We ran PBEsol on Mo on B's site in zinc-blende BP (F-43m) (charge -1) (remark: from a small supercell, whose images affect the defect strongly) and found that its on-site force constant of Mo (in any direction) is 27.9 eV/Å².
We ran PBEsol on substitutional molybdenum on the aluminum site in wurtzite AlN (P6<sub>3</sub>mc) (net charge +3 e) (remark: from a small supercell, whose images affect the defect strongly) and found that its on-site force constant of Mo (softest direction) is 36.8 eV/Å², its on-site force constant of Mo (intermediate direction) is 45.2 eV/Å² and its on-site force constant of Mo (stiffest direction) is 45.2 eV/Å².
We ran PBEsol on Mo on Ga's site in wurtzite GaN (P63mc) (charge +1, 2 unpaired electrons) (remark: from a small supercell, whose images affect the defect strongly) and found that its on-site force constant of Mo (softest direction) is 17.8 eV/Å², its on-site force constant of Mo (intermediate direction) is 23.0 eV/Å² and its on-site force constant of Mo (stiffest direction) is 23.0 eV/Å².
We ran PBEsol on substitutional molybdenum on the aluminum site in α-Al<sub>2</sub>O<sub>3</sub> (R-3c) (charge-neutral, N↑ − N↓ = 3) and found that its on-site force constant of Mo (softest direction) is 29.7 eV/Å², its on-site force constant of Mo (intermediate direction) is 34.1 eV/Å² and its on-site force constant of Mo (stiffest direction) is 34.1 eV/Å².
When substitutional molybdenum in diamond (C) (charge state -1, 1 unpaired electron) is calculated with HSE06 (remark: rough, as its electronic state depends on the k-points; the force constants are rough), the on-site force constant of Mo (softest direction) is 41.7 eV/Å², the on-site force constant of Mo (intermediate direction) is 42.0 eV/Å² and the on-site force constant of Mo (stiffest direction) is 43.2 eV/Å².